First-principles data

Compound; Case; Functional; Remark; net spin moment of the cell at charge -1 [μ_B]; Shortest bond distance from the O atom, to a neighbouring Si, charge state -1 [Å]; IAO charge of the O atom, charge state -1 [e]; max. Hirshfeld spin per atom (C, q = -1) [μ_B]
interstitially incorporated O close to where the SiO₂ film meets the 4H-SiC(11-20) substrate; 1.7 Å into amorphous SiO₂ from interface 1, bonded to 1 O + 1 Si at charge 0 and to 2 Si at charge -2; hybrid DFT (HSE06); "one site in one model; its rebonding leaves an atom further out short of a bond; its depth differs with its charge"; 1; 1.596; -0.92; 0.59